Computed values

Formula & Space group & System & Functional & Remark & Result \\
\hline
uncovered (110) face of molybdenum & - & reacted SiH3Cl (split into SiH2 (on Mo), H (on Mo) and Cl (on Mo)), surface coverage 0.89 nm⁻² & r2SCAN on r2SCAN+rVV10 geometries & other products may be lower & work function with the adsorbate 4.56 eV \\
nitrogen vacancy with an added hydrogen atom near the interface of Al2O3 deposited on GaN(0001) & - & in the GaN, 6.2 Å away from interface 2 with Al2O3, nitrogen face (000-1) & r2SCAN meta-GGA & one site in one model; the passivant doesn't stay bonded at the defect; not checked against measurements & binding energy (positive if bound) relative to a free H atom (charge +2 before and after) 3.36 eV; binding energy (positive if bound) relative to a free H atom (Fermi level at the VBM of GaN) 3.19 eV; binding energy (positive if bound) relative to a free H atom (Fermi level at mid-gap of GaN) 2.01 eV \\
B-doped ZnO (P63mc, 1.39% of Zn sites substituted, 5.9×10²⁰ cm⁻³) & - & neutral dopants on a regular lattice, r2SCAN cell of the dopant-free crystal, SOC off & LAK on r2SCAN geometries & the same calculation in HSE06 missed its lab check & computed change in the band gap on doping (between the host-like band edges) -0.016 eV \\
Ti5Si3 & P63/mcm & Nb migration by the vacancy mechanism, on Ti's site, paired with a vacancy of Ti & optB86b-vdW on r2SCAN geometries & not checked against measurements; activation energies built on it missed their lab check & migration barrier (along [001]) 3.02 eV; upper bound on the migration barrier (in all three dimensions) 3.56 eV; top of the highest hop in which the guest moves (above the lowest guest-vacancy pair) 1.89 eV \\
β-Ga2O3 & C2/m & Ti on Ga's site next to a vacancy of O, on the Ga site with 6 O neighbours at a mean 2.00 Å and the O site with 3 Ga neighbours at a mean 1.87 Å, net spin 0 μB at charge +1 and 1 μB at charge 0 & r2SCAN meta-GGA & the pair isn't bound at some charges; such energies were too low in their lab check & vertical photoionization energy (electron release from charge 0) 1.30 eV \\
initially bare amorphous InGaZnO4 surface with O replaced by 2 Cl (0.9 per nm²) & - & recoil ejection of ZnCl from the surface, outward-normal kick to the whole ZnCl group incl. shared ligands, 2 Zn-O, 1 Zn-Cl and 1 Cl-Zn bonds to the surface, Zn 1.37 Å below the highest atom, 1.16 nm² cell, 0 K & r2SCAN+rVV10 on r2SCAN geometries & not checked against measurements; a learned potential made the glass & frozen-atom removal energy (to take neutral ZnCl far away with every atom frozen) 6.96 eV \\
NiSi (nickel monosilicide) & Pnma & randomly distributed substitutional Hf on Si sites, defect-to-lattice-site ratio 12.0:100, corresponding to 24% of the silicon positions & DFT (PBEsol) & the lattice partly rebuilt itself on relaxing; a cell changed shape, which a film might not allow; not fully relaxed & root-mean-square displacement of the atoms from their lattice sites 0.71 Å; largest principal strain against the perfect crystal at equal volume (in any cell, uncertain by up to 2 points) 13.1 % \\
Sb monomer at a close-packed step on Cu(100) & - & - & transition-state theory on r2SCAN+rVV10 & this method missed its lab check on barriers & rate per path of hopping on the terrace (25 °C) 5.6 s⁻¹; rate per path of hopping on the terrace (100 °C) 1200 s⁻¹; rate per path of hopping on the terrace (250 °C) 570000 s⁻¹; rate per path of hopping on the terrace (400 °C) 1.7e+07 s⁻¹ \\
gaseous SiMe2(NEtMe) & - & name: (ethylmethylamido)dimethylsilicon & G0W0@ωB97X-D3(BJ)//ωB97X-D3(BJ) & not checked against measurements & binding energy of occupied level 19 (counted from the highest, with levels of like energy grouped) 22.6 eV; binding energy of occupied level 20 (counted from the highest, with levels of like energy grouped) 24.0 eV; binding energy of occupied level 21 (counted from the highest, with levels of like energy grouped) 27.7 eV \\
WC (tungsten monocarbide) & P-6m2 & vacancy-assisted Ca migration, replacing tungsten, with a tungsten-site vacancy as its partner & r2SCAN meta-GGA & not checked against measurements; activation energies built on it missed their lab check & migration barrier (within the (001) plane) 4.33 eV; upper bound on the migration barrier (in all three dimensions) 4.49 eV; top of the highest hop in which the guest moves (above the lowest guest-vacancy pair) 0.87 eV \\
a-ZrO2/a-Al2O3 interface with a nearby oxygen vacancy & - & depth in a-Al2O3 = 0.1 Å, relative to interface 1 & r2SCAN meta-GGA & one site in one model; a metastable level in HSE06; the same calculation in HSE06 missed its lab check & transition level above valence band of amorphous ZrO2 (+1/0) 2.70 eV \\
α-cristobalite SiO2(101) surface with 4.9 single silanol groups/nm² & - & reaction O-SiH3* + MeOH → O-SiH2(OMe)* + H2 (co-reactant's ligand exchange; following O-H* + SiH3(NiPr2) → O-SiH3* + HNiPr2; the grafted Si is bonded to one O of the surface), cell area 1.63 nm² & r2SCAN+rVV10 & this method missed its lab check on barriers; a higher saddle may lie on the way & activation barrier (from the adsorbed state) 1.36 eV; transition-state energy (relative to the separated reactants) 0.55 eV; reverse barrier (from the adsorbed products) 1.93 eV \\
the aqueous cleavage of the Si-Ge bond of Si(GeH3)(OH)2-GeH3 (a cluster model of SiGe) by F⁻ & - & no further explicit waters, etchant at 1 mol/L, associative path & ωB97M-V/C-PCM//B3LYP-D4 & this method missed its lab check; the change with temperature is unreliable; with so few waters the barrier may be far off; ωB97M-V's barriers for Ge and SiGe are far above those from measured etch rates & log10 of the Eyring rate per bond in s⁻¹ (80 °C, 1 mol/L of etchant) 10.2 \\
single Re atom on freestanding 1T-SnS2 monolayer with one S vacancy in the top S layer & - & - & RPBE on r2SCAN+rVV10 geometries & the same calculation in r2SCAN+rVV10 missed its lab check; a lower state that displaces an atom of the sheet isn't counted & binding energy (at its deepest site, against the free atom, positive if bound) 5.11 eV; energy relative to an adatom on the pristine sheet (at its deepest site) -0.66 eV \\
hafnon (hafnium(IV) silicate) & - & nearest-neighbor Ti_Hf–V_Si pair, charge -1, spin 1/2, about C2v symmetry, nucleus: Ti with 6 O at 1.75 to 2.37 Å, part of the defect, 3.43 Å from the atom with the most spin & HSE06 hybrid DFT & - & net spin on the atom (in its Voronoi cell) 0.000 electrons \\
polar orthorhombic (Pca21) HfO2 with Ti on 12.5% of the cation sites & - & (001) film at 0% biaxial strain, one quasi-random Hf28Ti4O64 cell, uniform polarization reversal with oxygen crossing the cation planes, through Pbcm & r2SCAN meta-GGA & not checked against measurements & switching barrier 152.8 meV per formula unit; energy of the reversed state relative to the start, with the dopants left in place 0.1 meV per formula unit; spontaneous polarization (half the charge switched along c) 72.8 μC/cm² \\
single Co adatom on one layer of pseudomorphic Ir on Rh(111) & - & - & DFT (PBEsol) & the added element's arrangement is assumed & distance to the nearest Ir atom (at its lowest site) 2.34 Å; height above the clean surface's outermost atom (at its lowest site) 1.74 Å; Bader charge (at its lowest site) 0.38 e; magnitude of its Hirshfeld spin moment (at its lowest site) 1.86 μB; energy in the hcp hollow less that in the fcc hollow -0.067 eV \\
cleavage of the Si–O bond in SiH3-OH by OH⁻ in aqueous solution & - & plus 3 explicit H2O, etchant conc. 1 M, proceeding associatively & r2SCAN-D4/SMD//B3LYP-D4 & this method missed its lab check; the change with temperature is unreliable & log10 of the Eyring rate per bond in s⁻¹ (80 °C, 1 mol/L of etchant) 4.9 \\
Y in place of Hf at the 180° domain wall on (010) in polar orthorhombic (Pca21) HfO2 & - & with the tetragonal pattern kept and the polar layers in register, at +1% biaxial strain across the polar axis, charge -1, defect at (0, 0, 0) of the non-polar parent's cell, one defect per 53 Å² of wall & PBEsol on r2SCAN+rVV10 geometries & not checked against measurements; uncorrected for its images' field, which can attract the wall & binding energy to the wall (positive if they attract) 0.018 eV; size of its energy difference between the two domains 0.000 eV \\
Sr-doped m-ZrO2 (space group P21/c), 3.12 cat.% Sr, with 1.56% compensating and 3.12% uncompensated vacancies on the O sites & - & no applied stress, one SQS realization with cell contents Zr31SrO61 & DFT (PBEsol) & not checked against measurements & computed band gap (counting any defect levels) 0.66 eV \\
gaseous EtSH & - & name: ethanethiol & binary-encounter-Bethe (BEB) theory on G0W0 levels//ωB97X-D3(BJ) & not checked against measurements & total electron-impact ionization cross section at 10 eV 0.127 Å²; total electron-impact ionization cross section at 12 eV 0.549 Å²; total electron-impact ionization cross section at 15 eV 1.67 Å²; total electron-impact ionization cross section at 20 eV 4.06 Å²; total electron-impact ionization cross section at 30 eV 7.44 Å²; total electron-impact ionization cross section at 50 eV 9.95 Å² \\
uncovered (111) face of platinum & - & C atom (in C2H5Al; bonded to 3 H and C) of reacted AlEt3 (split into C2H5Al (on Pt) and 2 × C2H5 (on Pt)), surface coverage 0.94 nm⁻² & r2SCAN ΔSCF on r2SCAN+rVV10 geometries & its lab check passed, but had no case like this; other products may be lower; a charge-transfer final state, so the main line may lie higher & core-level C 1s binding energy (from the Fermi level, calibrated to one measured line) 284.33 eV \\
single interstitial Ir atom in a-Ga2O3 & - & energetically preferred site of each cell, arithmetic mean over cells & r2SCAN meta-GGA & not checked against measurements; a learned potential made the glass & transition level above valence band (+3/+1) 1.54 eV \\
N-decorated O vacancy near the interface of amorphous HfO2 on amorphous InGa3Zn2O8 & - & depth in a-InGa3Zn2O8 = 0.7 Å, relative to interface 1 & HISS & one site in one model; a nearby site is lower; a lower state of another sort isn't counted; a lower structure may be missing; includes a wider rearrangement of the stack; an unsure charge correction; not checked against measurements & binding energy (positive if bound) relative to a free N atom (Fermi level at the VBM of amorphous InGa3Zn2O8) 11.68 eV; binding energy (positive if bound) relative to a free N atom (Fermi level at mid-gap of amorphous InGa3Zn2O8) 5.97 eV \\